1. Pt2Mo-type VNi2 (Immm): r2SCAN density 8.41 g/cm³, energy relative to competing phases -11 meV atom⁻¹, cohesive energy E_c 4.86 eV/atom, D(E_F) 0.82 per eV per atom
2. ScTi5N3 (No. 12): PBEsol modulus of elasticity in shear 112 GPa, elastic modulus (E) 278 GPa
3. Zn2Be4SeS5 (No. 1): HSE06 theoretical E_gap 3.89 eV
4. DyO(NO3) (No. 39): HSE06 (remark: 4f levels left out) theoretical E_gap 4.50 eV
5. LaLu2O3N (No. 62): r2SCAN V/N 14.1 A^3/atom
6. (11-26) PbHgS2 surface (No. 166): r²SCAN+rVV10 surface energy σ 0.41 J m-2
7. Ti3Co4Cu (No. 166): r2SCAN average energy of a set of vacancies 1.34 eV
8. Mo3Si5 (No. 123): r2SCAN degree of current spin polarization (negative when minority-spin dominated) 0.00 %, minimum directional plasma frequency 3.27 eV, largest principal plasma frequency 4.82 eV, ρλ figure of merit 13.7 10⁻¹⁶ Ω m², ρ_0λ along the optimal transport axis 10.9 10⁻¹⁶ Ω m², resistivity–mean free path product along the least favorable axis 28.8 10⁻¹⁶ Ω m²
9. (041) HoErOsB6 surface (No. 55): r²SCAN+rVV10 surface energy σ 2.76 J m-2
10. CaZr3C2N2 (R-3m), (01-18) surface: r2SCAN (remark: on (01−18), nearest to Ca and N) r²SCAN barrier height ΔE‡ for dissociating adsorbed NH3 0.45 eV, E_TS for NH3 dissociation in r2SCAN -0.26 eV, DFT-r2SCAN energy of side-by-side NH3 dissociation products -0.92 eV
11. Na7EuBe8SiO4(AsO4)7 (C2): r2SCAN B_0 67 GPa
12. PbThO4 (No. 14): r²SCAN+rVV10 density 9.73 g/cm³, energy relative to competing phases 56 meV atom⁻¹, cohesive energy E_c 6.06 eV/atom
13. SnSbSe2S2 (P-3m1): r²SCAN+rVV10 modulus of elasticity in shear 18 GPa, elastic modulus (E) 45 GPa
14. V4CoNi3Cu4 (No. 6): r2SCAN formation energy per atom -0.08 eV/atom
15. TiW4C5 (R-3m), (01-12) surface: r2SCAN work function φ 4.53 eV
16. Y2C (No. 166): PBEsol net magnetization 0.13 μB/atom
17. Ti40CuC15N20 (No. 2), non-spin-polarized: r2SCAN V/N 10.4 A^3/atom
18. Co3Ir (Amm2): r2SCAN largest local moment 2.03 Bohr magnetons, saturation magnetization 1.54 T, spin polarization ratio at the Fermi energy (absolute value) 49 %, energy of the lowest non-ferromagnetic order relative to the ferromagnetic state 111 meV per magnetic atom
19. Ca4Fe14O25 (No. 5): r²SCAN+U net magnetization 0.47 μB/atom
20. EuLu6ZrMo12O48 (P1): HSE06 theoretical minimum direct band gap 0.85 eV
21. Mg2TaN3 (Fddd): r2SCAN formation energy per atom -1.32 eV/atom
22. LiBiTeI2 (No. 156): r²SCAN+rVV10 V/N 36.4 A^3/atom
23. CsHfReN4 (R-3m): r2SCAN net magnetization 0.00 μB/atom
24. Cu7RuV8O32 (No. 12): r²SCAN+U+rVV10 V/N 10.4 A^3/atom